Task: estimate the r2SCAN meta-GGA result for substitutional Si on the Sc site at the Al3Sc(111)/Ru(0001) coincidence interface (one solute per 0.87 nm² of interface, lattice-matched at 3:13 surface cells with a 16.1° twist, mismatch strain of 2.7% and 2.7% taken up by Ru) (remark: not checked against measurements; an idealized interface, with no sites tried inside the Ru; the conductor would break within itself first).
Answer: free surface segregation energy, bulk Al3Sc substitutional site → Al3Sc fracture surface (negative when surface-bound) -1.00 eV

Q: What does r2SCAN meta-GGA give for Si at the Sc site in the (111)-oriented Al3Sc/TiN coincidence-lattice interface with Ti-terminated TiN (A = 0.87 nm² per solute, coincidence lattice of 1:4 surface meshes, azimuthal rotation 0°, TiN strained by -3.4% and -3.4%) (remark: not checked against measurements; an idealized interface, with no sites tried inside the TiN; the conductor would break within itself first)?
A: The free surface segregation energy, bulk Al3Sc substitutional site → Al3Sc fracture surface (negative when surface-bound) is -0.98 eV.

Task: estimate the r2SCAN+rVV10 result for S substituting for Al at the coincidence interface of Al3Sc(111) with two sheets of graphene (one solute atom per 0.87 nm², matched at 3:16 surface cells, rotated by 30°, graphene strained by 1.8% and 1.8%) (remark: not checked against measurements; an idealized interface, with no sites tried inside the graphene).
Answer: free surface segregation energy, bulk Al3Sc substitutional site → Al3Sc fracture surface (negative when surface-bound) -1.81 eV